DFT results

Within r²SCAN+rVV10, a Fm-3m LaMg3(100)/Pnma Cd2GeAs4(001) junction is found to have a shortest film–substrate distance of 2.98 Å and an interface dipole Δ of -1.20 eV.
the R-3c AlF3(01-12)/I-42m NiSi3P4(102) heterojunction was studied in r²SCAN+rVV10 with HSE06 band edges, where its valence band offset E_v(film) − E_v(substrate) equals -6.87 eV and its conduction band offset E_c(film) − E_c(substrate) equals 2.96 eV.
the BiCd–amorphous Al2O3 interface was studied in DFT-r2SCAN (remark: a learned potential made the glass), where its vacuum work function of the separated metal slab equals 4.07 eV and its unrelaxed W_sep equals 0.388 J m-2.
the P21/c Mg3P2O8(011)/P63/mmc WSe2(0001) heterojunction was studied in r²SCAN+rVV10 with HSE06 band edges, where its valence band offset E_v(film) − E_v(substrate) equals -3.86 eV and its conduction band offset E_c(film) − E_c(substrate) equals 1.97 eV.
a P42/mnm CrO2(100)/R-3m Sb(0001) junction was studied in r²SCAN+rVV10, where its W_sep equals 1.01 J m-2, its shortest film–substrate distance equals 1.97 Å and its Φ(film) − Φ(substrate) equals 2.05 eV.
I-42m Cu2CdSnS4(001) on Cmcm La3TaO7(100) was studied in r²SCAN+rVV10, where its W_sep equals 1.10 J m-2, its shortest film–substrate distance equals 1.93 Å and its interface dipole Δ equals 3.27 eV.
Within r²SCAN+rVV10, an I4/mcm W5Si3(110)/F-43m AlAs(110) junction is found to have a shortest film–substrate distance of 2.40 Å and an interface dipole Δ of 0.0570 eV.
Within r²SCAN+rVV10 with HSE06 band edges, monolayer Mo0.75W0.25Se2 stacked on monolayer ZrSe2 is found to have a conduction band offset E_c(top layer) − E_c(bottom layer) of 1.10 eV.
Within r²SCAN+rVV10 with HSE06 band edges, the Fddd Sc2S3(001)/Pnma Sb2S3(101) heterojunction is found to have a valence band offset E_v(film) − E_v(substrate) of -0.121 eV and a conduction band offset E_c(film) − E_c(substrate) of 0.0256 eV.
a P63/mmc Mg(10-11)/I4/mcm Ta2Ni(101) junction was studied in r²SCAN+rVV10, where its W_sep equals 3.04 J m-2, its shortest film–substrate distance equals 2.49 Å and its Φ(film) − Φ(substrate) equals -0.0742 eV.
the CrNb–amorphous HfO2 interface was studied in r²SCAN with HSE06 band edges (remark: a learned potential made the glass; doubtful), where its hole Schottky barrier equals 4.15 eV.
a Fm-3m Au(100) contact on P21/c SrBiO3(010), lattice match 2 was studied in r²SCAN+rVV10 with HSE06 band edges (remark: this method failed a lab check: a barrier's change between two metals on one substrate), where its electron Schottky barrier equals 0.466 eV and its hole Schottky barrier equals 0.624 eV.
the Zr/CdTe(001) metal-semiconductor junction was studied in DFT-r2SCAN, where its interfacial energy equals -0.314 J m-2.
V4MoMn (space group P4/mmm) was studied in DFT-r2SCAN, where its maximum local magnetic moment equals 2.16 μB, its saturation magnetisation μ_0M_s equals 0.00 T and its magnitude of the spin polarization at the Fermi level equals 0.00 %.
monolayer Mo0.5W0.5Se2 stacked on monolayer MoS2 was studied in r²SCAN+rVV10 with HSE06 band edges, where its conduction band offset E_c(top layer) − E_c(bottom layer) equals 0.478 eV.
Within r²SCAN+rVV10, a Fm-3m Pt(111)/P3121 GaAsO4(0001) junction, lattice match 2 is found to have a shortest film–substrate distance of 2.11 Å and an interface dipole Δ of -0.497 eV.
a P4/mmm FeNi(001)/P63/mmc NiSb(10-10) junction was studied in r²SCAN+rVV10, where its W_sep equals 2.51 J m-2, its shortest film–substrate distance equals 2.43 Å and its Φ(film) − Φ(substrate) equals -0.255 eV.
the Fm-3m SrO(100)/I-4 Cu2ZnSnS4(100) heterojunction was studied in r²SCAN+rVV10 with HSE06 band edges, where its valence band offset E_v(film) − E_v(substrate) equals -1.78 eV and its conduction band offset E_c(film) − E_c(substrate) equals 1.67 eV.
Within r²SCAN+rVV10, TiN(001) on Sc2O3(110) (bixbyite structure) is found to have a separation between the metal and substrate slabs of 1.97 Å.
Within r²SCAN+rVV10, F-43m CdTe(110) on P2/c MgWO4(010) is found to have a W_sep of 0.226 J m-2, a shortest film–substrate distance of 2.65 Å and an interface dipole Δ of 0.0369 eV.
Within r²SCAN+rVV10, Pnma BaBr2(001) on I-42d CuGaS2(101) is found to have a W_sep of 0.361 J m-2, a shortest film–substrate distance of 2.50 Å and an interface dipole Δ of -1.03 eV.
Within r²SCAN+rVV10, a P-31m BaSb2O6(10-12)/Fm-3m AgCl(100) junction is found to have a W_sep of 0.738 J m-2, a shortest film–substrate distance of 2.23 Å and an interface dipole Δ of 0.842 eV.
a Fm-3m TiN(100) contact on P63/mmc CaIn2P2(0001) was studied in r²SCAN+rVV10 with HSE06 band edges (remark: this method failed a lab check: a barrier's change between two metals on one substrate), where its electron Schottky barrier equals 1.17 eV and its hole Schottky barrier equals -0.0273 eV.
the CoTi–amorphous ZrO2 interface was studied in r²SCAN with HSE06 band edges (remark: a learned potential made the glass; doubtful), where its hole Schottky barrier equals 4.04 eV.